Simulation summary

PBEsol gives rhombohedral HgIn4P4S (11-20) (R3m, No. 160) (4.2 Å thick) a γ_surf of 0.45 J m-2.

r2SCAN predicts that tetragonal BaCo6As4 (I4/mmm, No. 139) has a calculated bandgap energy of 0.00 eV.

r2SCAN predicts that iron substituting for copper (FeCu) in tetragonal Hf3Co2Cu (P4/mmm, No. 123) (1 out of 4) has a unit cell dimension a of 3.176 angstrom, a lattice parameter c of 9.585 angstrom, an average distance from the dopant site to its 8 nearest neighbors of 2.757 angstrom and a per-atom volume change ΔV/V0 of 2.248 %.

r2SCAN predicts that tetragonal YTi2S4I (101) (P4/mmm, No. 123) (4.1 Å thick) has a work function Φ of 4.54 eV.

r2SCAN predicts that monoclinic Zn2ZrF8 (100) (C2/m, No. 12) (9.4 Å thick) has a conduction band minimum below the vacuum level of 2.99 eV.

r2SCAN predicts that orthorhombic TbIr2B2 (100) (Fddd, No. 70) (4.4 Å thick) has an electronic density of states near the Fermi level (within about 0.2 eV) of 0.389 states/eV per atom, a spin polarization near the Fermi level of -26.67 % and a largest single-site spin moment (m_max) of 6.002 Bohr magnetons.

PET-OMat-S (machine-learned potential) gives triclinic Sr7CaNi4 (P1, No. 1) a mean atomic volume of 34.8 Å3/atom.

SevenNet-0 (machine-learned potential) gives cubic MgZrPtAg (F-43m, No. 216) (remark: without LO-TO splitting) a highest phonon wavenumber at q = 0 (without LO–TO splitting) of 239 cm⁻¹.